Simulation summary

RPBE//rev-vdW-DF2 gives SiH₄ on Si-terminated C54 TiSi₂(111) with a preadsorbed titanium density of 17.6 × 10¹⁴ atoms/cm² (1.36 nm² cell) (remark: the same calculation in rev-vdW-DF2 missed its lab check on clean surfaces; an adsorbed state may be short-lived; it may split as it lands) an E_ads (negative if bound) of -0.05 eV.
DFT (PBEsol) predicts that Hf at an interstitial site in wurtzite aluminum nitride [P6₃mc] (in the lowest form on its migration path) (remark: a rival form or path lies close; not checked against measurements) has an Ω_rel for q = +2 with EF at the valence-band maximum of 22.9 Å³ and a relaxation volume ΔV_rel of the +2 charge state, Fermi energy at the conduction band edge of 36.1 Å³.
r2SCAN+rVV10 gives Mo(CO)₆ adsorbate on a bare silicon (100) substrate, p(2×2) buckled-dimer surface (coverage 0.85 per nm², intact) (remark: this method missed its lab check; at best metastable, as a reacted form is lower in r2SCAN+rVV10) an adsorption energy E_ads (negative = exothermic) of -0.68 eV.
transition-state theory on rev-vdW-DF2//r2SCAN+rVV10 gives the reaction Ta(NMe2)5 → Ta(NMe2)4* + NMe2* (Ta(NMe2)5 = pentakis(dimethylamido)tantalum) at a full inhibitor layer of acetylacetone (enol) (bound by Hacac → C5H7O2* + ½ H2; 2.7 per nm²), less one molecule per cell, on W(110) (clean surface) (1.48 nm² cell, gas at 10 Pa) (remark: not checked against measurements; with estimated vibrations) an activation energy of the reaction from the adsorbed state, from the local Arrhenius slope at 250 °C of 1.29 eV, a log10 of the first-order rate constant for reaction of the adsorbed species, in s⁻¹, at 250 °C of -2.9 and a lg(rf / s⁻¹) per site, reverse reaction excluded, T = 250 °C of -10.8.
RPBE on rescaled r2SCAN geometries predicts that a free-standing 1.33 nm thick (111) film of cubic iridium [Fm3̄m] (6 atomic layers) (remark: this method missed its lab check on elements' work functions) has an electron work function of 5.34 eV.
DFT (r2SCAN) gives an In–Sb defect pair (In_Sn–Sb_Sn) in tetragonal rutile tin dioxide (charge 0) (remark: such values missed their lab check) an initial-state chemical shift of the O 1s binding energy with respect to the defect-free host, averaged over 2 atoms located 1.3 Å from the center of the defect of 0.05 eV, an oxygen 1s initial-state chemical shift in binding energy, referenced to the perfect lattice and averaged over the 2 atoms in the lower-valued of 2 distinct sets lying 2.6 Å from the centre of the defect of -0.37 eV, a mean O 1s BE shift vs. defect-free bulk in the initial-state approximation (2 atoms 2.6 Å from the defect centre, higher-valued of 2 groups at this distance) of 0.35 eV, an initial-state chemical shift of the O 1s binding energy with respect to the defect-free host, averaged over 2 atoms located 3.4 Å from the center of the defect of 0.50 eV, an initial-state chemical shift of the O 1s binding energy with respect to the defect-free host, averaged over 2 atoms located 3.5 Å from the center of the defect of -0.53 eV and an initial-state chemical shift of the O 1s binding energy with respect to the defect-free host, averaged over 2 atoms located 3.9 Å from the center of the defect of 0.01 eV.
r2SCAN+rVV10 gives the reaction Hf(MeCp)2Me(OMe) → Hf(MeCp)2(OMe)* + Me* (Hf(MeCp)2Me(OMe) = methoxo(methyl)bis(methylcyclopentadienyl)hafnium) on hydroxylated m-ZrO₂(1̄11) with 4.5 bridging OH/nm² (1.33 nm² cell) a dTS(Hf–O) of the bond formed in the reaction of 2.09 angstrom, a dTS(C–Zr) of the bond formed in the reaction of 2.64 angstrom, a Hf–C separation at the saddle point for the bond that breaks of 3.02 angstrom and a lower bound on the magnitude of the imaginary vibrational frequency at the transition state of 441 cm⁻¹.
LDA on r2SCAN+rVV10 geometries predicts that substitutional Y on the Zr site with a paired O vacancy at the 180° domain boundary on the (100) plane in polar Pca2₁ ZrO₂ (with the tetragonal pattern reversed and the polar layers in register, charge +1, defect at (0, 0, 0) and (0.25, -0.25, -0.25) of the non-polar parent's cell, 3-fold O site, one defect per 51 Å² of wall, wall moving with oxygen crossing the cation plane) (remark: not checked against measurements) has a pristine-wall migration barrier for the same area of wall of 0.103 eV.
rev-vdW-DF2 predicts that Al(CH₃)₃I* dissociation to Al(CH₃)₃* + I* at the (111) surface of molybdenum (remark: this method puts whole depositions too far uphill) has a ΔE_rxn (species adsorbed separately) of -2.16 eV.
DFT (r2SCAN) gives a vacancy of C in 4H-SiC [P63mc] (on the quasi-cubic site of C, net spin 1 μB at charge +1 and 0 μB at charge 0, in a metastable form at charge 0) (remark: a lower electronic state was found; such values missed their lab check) a reorganisation energy λ for q = +1, starting at the q = 0 equilibrium geometry of 0.68 eV, a mean number of phonons emitted (Huang–Rhys factor) on relaxing in charge state +1 from the charge 0 geometry of 16, an effective vibrational energy ħΩ of the charge +1 state along the +1/0 configuration coordinate of 39 meV, a reorganisation energy λ for q = 0, starting at the q = +1 equilibrium geometry of 0.62 eV, a mean number of phonons emitted (Huang–Rhys factor) on relaxing in charge state 0 from the charge +1 geometry of 14 and an effective vibrational energy ħΩ of the charge 0 state along the +1/0 configuration coordinate of 41 meV.
r2SCAN+rVV10 gives wurtzite AlN with Gd on 8.33% of the cation sites ((0001) film at -2% biaxial strain, one quasi-random Al44Gd4N48 cell, uniform polarization reversal through the layered hexagonal structure) (remark: not checked against measurements) a ferroelectric switching barrier of 581.9 meV per formula unit and an energy of the switched state referenced to the as-built state, dopants staying on the same sites of 0.8 meV per formula unit.
rev-vdW-DF2 predicts that the reaction Ru(cyclo[CH2CHCHCHCHCH])* → Ru* + cyclo[CH2CHCHCHCHCH]* on Ru/Si-terminated CsCl-type RuSi(110) (remark: this method missed its lab check; a much lower path may exist; DFT didn't follow the whole path) has an activation energy (Ea) relative to the adsorbed reactant state of 1.92 eV.